Simulation summary

With PBEsol, we obtain for a periodically ordered alloy containing 1 In_Cu per 16 Cu lattice sites in Cu (#225) (charge-neutral Cu15In supercell (Im-3m)) an average lattice parameter a referred to the host unit cell of 3.624 Å.
Calculations on a periodically ordered alloy containing 1 Y_In per 8 In lattice sites in InP (#216) (In7YP8 (F-43m), uncharged cell) with PBEsol yield an average lattice parameter a referred to the host unit cell of 5.931 Å.
Calculations on a periodically ordered alloy containing 1 Mg_Ru per 16 Ru lattice sites in Ru (#194) (Ru15Mg (P-6m2), uncharged cell) with RPBE yield an average lattice parameter a referred to the host unit cell of 2.743 Å and a mean c lattice constant per host cell of 4.340 Å.
Calculations on a periodically ordered alloy containing 1 Ta_Ti per 8 Ti lattice sites in TiN (#225) (neutral Ti7TaN8 cell of symmetry Fm-3m) with PBEsol yield an average lattice parameter a referred to the host unit cell of 4.229 Å.
With RPBE, we obtain for a periodically ordered alloy containing 1 N_Si per 16 Si lattice sites in Si (#227) (Si15N (R3m), uncharged cell) an average lattice parameter a referred to the host unit cell of 5.406 Å, an average lattice angle α of the host cell of 88.54 degrees, a mean cell angle β of the host's cell of 88.54 degrees and an average angle γ of the host's unit cell of 88.54 degrees.
Calculations on a periodically ordered alloy containing 1 B_Al per 2 Al lattice sites in AlN (#186) (wurtzite structure, neutral AlBN2 supercell, space group Cm, B occupying complete (0001) planes) with PBEsol (remark: B has broken a bond, so the cell is no longer wurtzite) yield an average lattice parameter a referred to the host unit cell of 2.713 Å, a mean lattice constant b of the host's cell of 3.134 Å, a mean c lattice constant per host cell of 4.829 Å, an average lattice angle α of the host cell of 102.28 degrees and an average angle γ of the host's unit cell of 115.65 degrees.